Simulation summary

Crystal, Symmetry, Case, Functional, Remark, Result
beta-Si3N4, P63/m, "Hf on Si's site next to a vacancy of N, charge -2, spin 1/2, on the N site with 3 Si at a mean 1.74 Å, about Cs symmetry, nucleus: Si with 4 N at 1.68 to 1.76 Å, 3.06 Å from the atom with the most spin", HSE06 hybrid DFT, the isotropic part lacks core polarization, weakest principal silicon-29 hyperfine coupling -3.92 MHz; ²⁹Si principal hyperfine coupling constant (intermediate in magnitude) -4.63 MHz; largest-magnitude principal value of the ²⁹Si hyperfine tensor -12.6 MHz
amorphous SiO2 with 1.4 free OH per nm², -, "etch step (*O)3Si(OH) + HF(g) + NH3(g) → (*O)3SiF + H2O(g) + NH3(g) (HF replacing OH, with NH3 as the proton's relay), at the Si that starts bonded to O at 1.62, O at 1.64, O at 1.64 and O at 1.66 Å, whose 1.62 Å bond breaks, 1.45 nm² cell", HSE06-D3(BJ)//r²SCAN+rVV10 with a ωB97M-V cluster correction, "not checked against measurements; one patch of a glass that a learned potential made; one site of one small amorphous model; other bonds change too; the surface is metastable, as it has a lower form", overall reaction energy (isolated reactants to isolated products) -0.40 eV
bare Ge(100) in the p(2×2) buckled-dimer reconstruction, -, "Si atom (in C4H13N2Si; bonded to H and 2 N, and to Ge of the surface) of the adsorbed product of the step SiH(NMe2)3 → SiH(NMe2)2* + NMe2*, coverage = 0.78/nm2", HSE06 ΔSCF on r²SCAN+rVV10 geometries, "its lab check passed, but had no case like this; the product may have lower forms", "Si 2p3/2 core ionization energy (relative to the vacuum level of the surface with no adsorbate, calibrated using one experimental peak) 105.87 eV"
reaction SiH₂I₂* → SiH₂I* + I* on Ni-terminated δ-Ni₂Si(100) (axes b < a < c) precovered with 2.9 CH₂CHCH₂ per nm², -, slab area 1.05 × 10⁻¹⁴ cm² per cell, harmonic transition-state theory on optB88-vdW//rev-vdW-DF2, "the same calculation in rev-vdW-DF2 missed its lab check on clean surfaces' barriers; the layer rearranges into a higher form than its reference, and a lower one may exist; the barrier may be too high, as the path starts above the reactants' lowest state; the saddle has no imaginary mode on a rigid slab; the barrier may be too low, as DFT didn't follow the whole path", "log10 kb (s⁻¹ per site, unit coverages) at 300 °C -2.2"
oxygen-assisted abstraction Ir(CH₂CHCH₂)(CO)₃* + O* → Ir(CO)₃* + CH₂CH(CH₂)O* on Ir(211) precovered with 7.7 O per nm², -, slab area 1.82 × 10⁻¹⁴ cm² per cell, RPBE//rev-vdW-DF2, an adsorbed state may be short-lived; it may split as it lands; an earlier saddle may be higher, activation energy Ea (reference: reactants adsorbed separately) 0.99 eV
gas-phase abstraction reaction of O atoms with B(CH₃)₃ to give B(CH₂)(CH₃)₂ and OH, -, -, PBE0-D3(BJ)//ωB97X-D3(BJ), the same calculation in ωB97M-V missed its lab check on activation energies, ΔH‡(298 K) relative to separated reactants on the triplet surface -5.4 kJ mol⁻¹
Ge dangling bond (backed by two Si and one Ge) with added OH near the interface of SiO2 on relaxed Si0.5Ge0.5(001), -, 0.9 angstroms inside the Si₀.₅Ge₀.₅ from interface 1, HSE06 hybrid DFT, one site in one model; the passivant also bonds to other atoms; its rebonding leaves an atom further out short of a bond, "total spin moment in charge state +1 1 μB; largest local magnetic moment by Hirshfeld analysis, on Ge, charge state +1 0.53 μB"
amorphous InZnO_x (In/Zn = 1/5), -, "O atom (bonded to 4 Zn; 3.65 Å from the defect) at interstitial H (charge -1; as H on metal; nearest metals Zn at 1.7 Å, Zn at 1.7 Å, Zn at 1.7 Å, Zn at 3.3 Å and Zn at 3.4 Å)", r2SCAN meta-GGA, such values missed their lab check; a learned potential made the glass; usually not the lowest form at this charge, oxygen-17 quadrupolar coupling C_Q 3.37 MHz; EFG asymmetry parameter η 0.65
glassy Ga₂O₃, -, "Ga atom (bonded to 5 O at 1.88 to 1.97 Å), non-defective cell, melt-quench realization 7", LAK on r²SCAN geometries, such values missed their lab check; a learned potential made the glass, nuclear quadrupole coupling constant C_Q of ⁷¹Ga 13.4 MHz
polar orthorhombic (Pca21) HfO₂ with Al on 12.5% of the cation sites and compensating vacancies on 3.12% of the O sites, -, "(111) thin film, in-plane biaxial strain -2%, one Hf₂₈Al₄O₆₂ quasirandom supercell, homogeneous ferroelectric switching with the path passing through the tetragonal polymorph", r²SCAN+rVV10, not checked against measurements; a more distorted form of the stress-free polar phase is lower; the path passes a structure below both polar states; the tetragonal structure is distorted, ferroelectric switching energy barrier 15.7 meV per formula unit
short-circuited TaN(111)/Pca2_1-Hf₀.₅Zr₀.₅O₂(001)/TaN(111) heterostructure with each electrode terminated by its Ta plane, -, "8 cation planes thick, ordered alloy, rock-salt TaN strained to fit the film, abrupt single-domain model, polarization counted from cubic fluorite, with 1/2 O removed and 1/2 N added for each outermost cation at its top interface, polarized toward the top interface", TASK on r²SCAN+rVV10 geometries, "the same calculation in HSE06 missed its lab check; an electrode reconstructed; a band edge is near the Fermi level in r2SCAN+rVV10, so carriers may spill into the film; electrons in the film probably pin an interface's barrier", n-type Schottky barrier with polarisation pointing away from the interface 1.20 eV; electron injection barrier at the electrode to which the polarization points 0.16 eV; Schottky barrier for holes ΦBp (P away from the contact) 4.12 eV; hole Schottky barrier height with polarization pointing toward the interface 5.17 eV
2H-MoSe₂ (P63/mmc) with a substitutional Sb_Se density of 3.2×10²⁰ cm⁻³ (1% of the Se sublattice), -, "bulk layered compound, periodic impurities in the neutral charge state, lattice vectors from r2SCAN+rVV10 before doping, SOC off", LAK on r²SCAN+rVV10 geometries, the same calculation in HSE06 missed its lab check, calculated doping-induced band gap change between the host-like band edges -0.032 eV
SiO2 on 4H-SiC(1-100), -, C atom (bonded to 4 Si at 1.86 to 1.95 Å; 3.1 Å from the defect's centre; 3.7 Å into the 4H-SiC from the interface) at a C vacancy (charge +2; 5.6 Å into the 4H-SiC from the interface) in a stack, HSE06 ΔSCF, atoms' shifts narrowly missed their lab check; one small model of the interface, C 1s core-level shift relative to the same atom in the defect-free structure 0.91 eV
otherwise clean AlN(10-10), -, "reaction GeH4(g) + NH2* → NH(GeH3)* + H2(g) (exchange with a surface group; the molecule's Ge atom gives one of its own H atoms to the leaving group, and takes the surface's) at a surface Al atom, a neighbouring N bears H, 1.23 nm² cell", r²SCAN+rVV10, the reference surface relaxed to a lower form; the surface rearranged as it relaxed, Ge-N bond length of the newly formed bond in the product 1.82 Å; Ge-H bond length of the newly formed bond in the product 1.53 Å
HCOOH* decomposition to COOH* and H* on the (10-15) face of ruthenium carrying 1.8 acetylacetonate groups per square nanometer, -, "1.69 nm² cell, acac: acetylacetonate", optB88-vdW//rev-vdW-DF2, the same calculation in rev-vdW-DF2 missed its lab check on clean surfaces' barriers; the saddle is mainly another motion than the bond's breaking, transition-state energy relative to the adsorbed reactant 0.21 eV; ETS − E(separately adsorbed products) 0.84 eV
amorphous In-Ga-Zn-O (In:Ga:Zn = 2:3:1), -, "O atom (bonded to 1 In, 2 Ga and 1 Zn at 1.89 to 2.13 Å), non-defective cell, melt-quench realization 5", r²SCAN with semicore states, such values missed their lab check; a learned potential made the glass, oxygen-17 quadrupolar coupling C_Q -2.13 MHz